{"compound": "Hf2PtNiSn2", "space_group": "#160", "method": "DFT-PBE", "direction-averaged hole mass mh (harmonic mean) [m₀]": 0.525}
{"compound": "silver(I) arsenate", "space_group": "#218", "system": "on the lattice of Ag3PO4", "method": "DFT-PBEsol", "DOS within ~0.4 eV of EF [states/eV per atom]": 0.305}
{"compound": "FeSi-type PtAl", "method": "revPBE", "remark": "doubtful", "DOS within ~0.2 eV of EF [states/eV per atom]": 0.172}
{"compound": "ordered Mg0.5Cd0.5Se", "space_group": "#186", "method": "DFT-PBEsol", "remark": "doubtful: it includes the strain energy of another functional's geometry", "heat of formation [eV per atom]": -0.88}
{"compound": "SnSi2CGe2", "space_group": "#119", "method": "AM05", "remark": "doubtful: it includes the strain energy of another functional's geometry", "heat of formation [eV per atom]": 0.42}
{"compound": "BaSi6N8", "space_group": "Imm2", "system": "+1% biaxial strain in the (100) plane", "method": "DFT-r2SCAN", "computed energy band gap [eV]": 3.74}
{"compound": "YScSi2O7", "space_group": "C2/m", "method": "DFT-HSE06", "computed energy band gap [eV]": 6.49}
{"compound": "wurtzite MgTe", "space_group": "P63mc", "system": "+2.4% biaxial strain in the (0001) plane", "method": "DFT-PBEsol", "remark": "without LO-TO splitting", "highest phonon wavenumber at q = 0 (without LO–TO splitting) [cm-1]": 248}
{"compound": "SnSi5Ge6", "space_group": "C2", "system": "+1% uniaxial strain along [010]", "method": "DFT-PBE", "atomic volume [Å³/atom]": 23.4}
{"compound": "Mg14CdSb", "space_group": "#187", "method": "DFT-r2SCAN", "density [g/cm3]": 2.685, "mean NN distance [Å]": 3.125, "mean distance between the cadmium site and the 12 closest atoms [Å]": 3.147}
{"compound": "Sn2PtS4Se2", "space_group": "P-3m1", "method": "HSE06@PBE", "computed energy band gap [eV]": 0.99}
{"compound": "lithium indium telluride", "space_group": "#156", "method": "DFT-PBEsol", "lowest Γ-point phonon frequency excluding acoustic modes (imaginary reported as negative) [cm-1]": 34.14}